DFT results

Q: What does DFT (PBEsol) give for Au2CuSn3 (space group P-3m1, #164) (+2% [1-100] uniaxial strain)?
A: The density of states within about 0.4 eV of the Fermi level is 0.348 states/eV per atom, the energy relative to the unstrained cell is 1.720 meV/atom and the uniaxial stress, positive in tension is 1.354 GPa.

Q: What does DFT (PBE) give for Nb2AsP (space group Pc, #7) (+0.5% [010] uniaxial strain)?
A: The volume is 16.9 Å³/atom.

Q: What does DFT (PBEsol) give for Hf2TaNbN4 (space group Pmm2, #25)?
A: The volume is 10.9 Å³/atom.

Task: estimate the DFT (PBEsol) result for Ge3Si5 (space group Amm2).
Answer: mean electron effective mass 0.33 m_e

Q: What does DFT (PBEsol) give for HfZr3O8 (space group P-4m2, #115) (-1.6% equibiaxial strain in (001))?
A: The mean electron effective mass is 0.87 m_e.

Q: What does DFT (PBEsol) give for Hf3TaC4 (space group Pm-3m, #221)?
A: The bulk modulus is 279 GPa.

Q: What does DFT (PBE) give for CdSiN2 (space group R3m, #160) (under an applied pressure of 4 GPa)?
A: The lattice constant a is 3.133 Å, the lattice constant c is 17.22 Å, the density is 5.735 g/cm³, the mean distance to the nearest neighbour is 1.834 Å, the shortest distance from N to its first shell of neighbours is 1.628 Å and the longest distance from N to its first shell of neighbours is 1.919 Å.

Task: estimate the SCAN result for Cd4HgSe5 (space group Cm, #8) (remark: doubtful: it includes the strain energy of another functional's geometry).
Answer: formation energy -0.59 eV/atom

Task: estimate the PBE+U result for NaMn4Co3O12 (space group Im-3).
Answer: volume 10.0 Å³/atom

Task: estimate the DFT (PBEsol) result for Si4Ge3C (space group P-43m) (-1% uniaxial strain along [111]) (remark: doubtful: it includes the strain energy of another functional's geometry).
Answer: energy relative to the unstrained cell 0.019 meV/atom

Task: estimate the DFT (LDA) result for In2GaSb3 (space group P3m1, #156) (+1% equibiaxial strain in (0001)) (remark: doubtful).
Answer: density of states within about 0.2 eV of the Fermi level 0.035 states/eV per atom

Q: What does GLLB-SC give for a 2D sheet of Hf3Se5Te (uniaxial strain ε_xx = -0.8%, x ∥ shortest lattice vector)?
A: The computed band gap is 1.00 eV.

Q: What does DFT (LDA) give for MgCd4Se2Te3 (space group I-4m2, #119) (-0.75% [110] uniaxial strain)?
A: The mean electron effective mass is 0.07 m_e.

Task: estimate the TPSS result for HfZrV2S8 (space group P2/m) (+4.5% shear strain between [010] and [100]).
Answer: density of states within about 0.4 eV of the Fermi level 0.461 states/eV per atom, spin polarisation near the Fermi level 74.20 % and largest spin moment on one atom 1.102 μB

Q: What does PET-OMat-S (machine-learned potential) give for HfTi3Si4 (space group Pm, #6) (30% unlike-species pairs, Pm ordering)?
A: The volume is 15.5 Å³/atom.

Task: estimate the DFT (PBEsol) result for Mg2TiSnO6 (space group R3, #146) (-3.6% equibiaxial strain in (10-10)).
Answer: mean electron effective mass 0.80 m_e

In the lab, unstrained SnS2 (CdI2 type (C6), P-3m1) shows a smallest direct gap of 2.88 eV (direct transition, optical absorption).
Q: What does DFT (LDA) give for 2H-SnS2 (space group P-3m1) (-3.6% uniaxial strain along [1-100], other dimensions held)?
A: The computed smallest direct gap is 1.695 eV.

Q: What does MACE-MPA-0 (machine-learned potential) give for BiRuO3 (space group R3c, #161) (-4.5% [0001] uniaxial strain)?
A: The energy relative to the unstrained cell is 5.641 meV/atom and the uniaxial stress, positive in tension is -3.030 GPa.

Task: estimate the DFT (PBE) result for IrCu3 (space group Fm-3m, #225) (lattice fixed to that of CoCu3) (remark: without LO-TO splitting).
Answer: highest zone-center phonon frequency 250 cm-1

Task: estimate the vdW-DF2 result for anti-Ruddlesden-Popper Sr4Sb2O ([100]–[001] shear strain: +2.25%).
Answer: computed band gap 1.25 eV

Task: estimate the DFT (PBE) result for Mg3Zn4O7 (space group R3m, #160) (14% unlike-species pairs, R3m ordering).
Answer: computed smallest direct gap 1.123 eV

Q: What does PET-OMAD-S (machine-learned potential) give for CaSn3Se2S2 (space group P4/mmm, #123) (+2% equibiaxial strain in (001))?
A: The volume is 25.7 Å³/atom.

Q: What does DFT (LDA) give for Sc3CoB2C2 (space group Imm2, #44)?
A: The density of states within about 0.2 eV of the Fermi level is 0.654 states/eV per atom.

Q: What does DFT (PBEsol) give for Na2ZnSnO4 (space group P1, #1)?
A: The mean electron effective mass is 0.29 m_e.